amorphous In-Zn oxide (In:Zn = 2:1), In atom (bonded to 5 O; to 6 O without the defect; 2.49 Å from the defect) at an O vacancy holding one H (charge -1; as H on metal; the missing O was bonded to 4 In; nearest metals In at 1.7 Å, In at 2.4 Å, In at 2.5 Å, In at 2.5 Å and Zn at 2.8 Å) by HSE06 on r²SCAN geometries (remark: such values missed their lab check, which had only other elements; a learned potential made the glass; it may ionize in a larger cell; metals trap two of the electrons, and in HSE06 such forms are almost never as stable as charge +1; includes a lasting rearrangement of the glass) → quadrupole coupling C_Q of ¹¹⁵In 303 MHz
amorphous In-Zn-O with In:Zn = 5:1, In atom (bonded to 5 O; 3.96 Å from the defect) at interstitial H (charge -1; as H on metal; nearest metals In at 1.7 Å, In at 2.5 Å, In at 3.1 Å, In at 3.3 Å and In at 3.4 Å) by LAK on r²SCAN geometries (remark: such values missed their lab check, which had only other elements; a learned potential made the glass; usually not the lowest form at this charge; includes a lasting rearrangement of the glass) → quadrupole coupling C_Q of ¹¹⁵In 267 MHz
amorphous In-Ga-O with In:Ga = 2:1, In atom (bonded to 5 O; 3.22 Å from the defect) at an O vacancy (charge 0; the missing O was bonded to 3 In; nearest metals In at 1.7 Å, In at 2.0 Å, In at 2.2 Å, In at 3.2 Å and In at 3.3 Å) by r2SCAN (remark: such values missed their lab check, which had only other elements; a learned potential made the glass) → quadrupole coupling C_Q of ¹¹⁵In 403 MHz, field-gradient asymmetry η 0.04